trisilylamine adsorbed on bare monoclinic HfO2(001), associative (non-dissociative) adsorption at 0.95 nm⁻² by r2SCAN+rVV10 (remark: the surface is metastable, as it has a lower form; at best metastable, as a reacted form is lower in r2SCAN+rVV10; a bond of the surface opens) => net Bader charge of the adsorbate 0.23 e, adsorption-induced vacuum level shift -0.26 eV
atomic H adsorbed on Al-terminated γ-TiAl(110) precovered with 21.2 F per nm², 1.37 nm² cell by rev-vdW-DF2 (remark: the surface itself rearranges; the layer rearranges into a lower form than its reference; an adsorbed state may be short-lived; may include a further rebuilding of the surface; the layer is metastable) => net Bader charge of the adsorbate -0.67 e, work-function difference between the surface with and without the adsorbate 0.25 eV, maximum harmonic vibrational wavenumber of the adsorbate 1979 cm⁻¹
CH$_{2}$CH$_{2}$I on Ir(111) + 2.5 Me-amd/nm² precoverage, 1.61 nm² cell, Me-amd: N,N'-dimethylacetamidinate by rev-vdW-DF2 => net Bader charge of the adsorbate -0.29 e, work-function difference between the surface with and without the adsorbate 0.58 eV, maximum harmonic vibrational wavenumber of the adsorbate 3054 cm⁻¹
SiH(NMe2)3 adsorbed on Si(111), with one Cl on each top Si atom, associative (non-dissociative) adsorption at 0.87 nm⁻² by r2SCAN+rVV10 (remark: the gap nearly closes, so it's sensitive to the cell and method) => net Bader charge of the adsorbate 0.02 e, adsorption-induced vacuum level shift 0.10 eV